DFT-r2SCAN gives tetragonal Fe4NiPd3 in I4/mmm, no. 139 an atomic volume of 13 A^3/atom.
DFT-r2SCAN gives monoclinic Cu2ZrRuO6 in C2/m, no. 12 an atomic volume of 12 A^3/atom.